HSE06 run on orthorhombic Bi₂O₂S (Pnnm, orthorhombic) finished: computed band-gap energy = 1.53 eV